DFT results

When a (11-20)-oriented BaThSb<sub>2</sub> surface [R-3m, rhombohedral] (4.6 Å thick) is calculated with HSE06 hybrid DFT, the electron affinity χ is 2.73 eV.
When a (100)-oriented bismuth oxysulfide surface [Pnnm, orthorhombic] (5.7 Å thick) is calculated with DFT-LDA, the ionization potential (IP) is 5.46 eV.
When a slab cut parallel to the (100) plane of Pt<sub>3</sub>Ni (approximately 8 Å thick) is calculated with DFT (PBEsol), the lattice constant a is 3.827 Å, the b is 7.641 Å, the average nearest-neighbor distance is 2.627 Å and the thickness between the outermost atoms is 5.662 Å.
When a 2D slab of germanium telluride [P2<sub>1</sub>2<sub>1</sub>2<sub>1</sub>, orthorhombic] (1-layer-thick film) is calculated with HSE03, the ionization potential (IP) is 4.98 eV.
When Cd substituting for Al (CdAl) (12-fold site) in CoAg<sub>2</sub>Al<sub>2</sub> [I4mm, tetragonal] (1 in every 10 substituted) is calculated with TM (remark: doubtful), the total magnetization of the cell is 3.548 μB.
We ran r2SCAN meta-GGA on a neutral Rh vacancy (VRh) in Y<sub>4</sub>Ru<sub>3</sub>Rh [P4/mmm, tetragonal] (32-site supercell, all Δμ = 0 relative to the elemental phases) and found that its defect formation energy is 1.68 eV.
We ran rev-vdW-DF2 on GeBi<sub>2</sub>Se<sub>4</sub> [R3m, rhombohedral] and found that its heat of formation is -0.32 eV/atom.
We ran r2SCAN meta-GGA on a neutral native B interstitial (B<sub>i</sub>) in TiWB<sub>2</sub> [Pmc2<sub>1</sub>, orthorhombic] (32-site supercell, all Δμ = 0 relative to the elemental phases) and found that its defect formation energy is 3.85 eV.
We ran r2SCAN meta-GGA on Cs2RuF2I2Br2 [Fmmm] and found that its net magnetization is 0.22 μ_B/atom.
When YGaO<sub>3</sub> [R-3c, rhombohedral] is calculated with DFT-LDA, the maximum zone-centre phonon frequency ω<sub>max</sub> of the modelled cell is 732.2 cm⁻¹.
When Mn substituting for Si (MnSi) in beta-molybdenum disilicide (1 in every 18 substituted) is calculated with r2SCAN meta-GGA, the ΔE<sub>sub</sub> is 0.61 eV.
When the (100) surface of Ca2MgNi2 [Immm] (8.3 Å film) is calculated with DFT (PBEsol), the γ<sub>surf</sub> is 1.01 J/m^2.
When In substituting for W (InW) in tetragonal barium tungstate (1 in every 8 substituted) is calculated with LAK, the total magnetization of the cell is 3 μB and the largest single-site spin moment (m<sub>max</sub>) is 0.579 μB.
When neutral Ti on the Mo site (TiMo) in Ti<sub>2</sub>MoAu [P4/mmm, tetragonal] (supercell of 32 atoms) is calculated with r2SCAN meta-GGA, the average displacement of first-nearest-neighbor atoms away from the defect site is 0.065 Å and the maximum host-atom displacement is 0.066 Å.
When neutral Mg on the Ca site (MgCa) in Ca<sub>2</sub>MgZn<sub>4</sub>Ge<sub>3</sub> [P-4m2, tetragonal] (30-site supercell, all Δμ = 0 relative to the elemental phases) is calculated with r2SCAN+D3(BJ) (remark: doubtful: it includes the strain energy of another functional's geometry), the defect formation energy is 2.08 eV.
When Zr substituting for Sr (ZrSr) (13-fold site) in BaSr<sub>3</sub>Zn<sub>2</sub> [P4mm, tetragonal] (1 in every 12 substituted) is calculated with r2SCAN meta-GGA, the lattice constant a is 3.936 Å, the unit-cell edge length c is 14.41 Å, the mean dopant–neighbour distance over the 13 closest atoms is 3.682 Å and the ΔV<sub>atom</sub>/V<sub>atom</sub> is -4.363 %.
When a neutral Ce vacancy (VCe) (14-fold site) in Ce<sub>5</sub>Fe<sub>2</sub>B<sub>6</sub> [R-3m, rhombohedral] (supercell of 52 atoms) is calculated with r2SCAN+rVV10 (remark: doubtful: this method may have relaxed the cell to another structure than the given one), the density of states within about 0.4 eV of the Fermi energy is 1.054 states/eV per atom.
When Ba<sub>2</sub>Ag<sub>3</sub>HgGa<sub>6</sub> [P-6m2, hexagonal] is calculated with PET-MAD-S 1.6 (machine-learned potential), the heat of formation is -0.27 eV/atom.
When SrAuO<sub>2</sub> [R-3m, rhombohedral] is calculated with r2SCAN+D3(BJ)-ATM, the density of states within about 0.4 eV of the Fermi energy is 1.136 states/eV per atom.
We ran r2SCAN+rVV10 on Mn substituting for Cd (site 3 of 4) in Cd4Hg3Te7 [R3m] (1 in 12) (remark: doubtful: it includes the strain energy of another functional's geometry) and found that its ΔE<sub>sub</sub> is -0.08 eV.
When a neutral Hf vacancy (VHf) (site 4 of 4) in Hf<sub>4</sub>PtSe<sub>6</sub>Te<sub>4</sub> [P3m1, trigonal] (45-site supercell, all Δμ = 0 relative to the elemental phases) is calculated with r2SCAN+D3(BJ) (remark: doubtful), the defect formation energy is 4.98 eV.
When a (100)-oriented Zr<sub>2</sub>Al<sub>3</sub> surface [Fdd2, orthorhombic] (11.9 Å thick) is calculated with DFT (PBEsol), the γ<sub>surf</sub> is 1.93 J/m^2.
When a (010)-oriented SrZn<sub>2</sub>F<sub>6</sub> surface [C2/m, monoclinic] (4.0 Å thick) is calculated with N12, the ionization potential (IP) is 8.07 eV.
When TiRu<sub>5</sub>Al<sub>4</sub> [P4/mmm, tetragonal] is calculated with HISS, the computed energy band gap is 0.00 eV.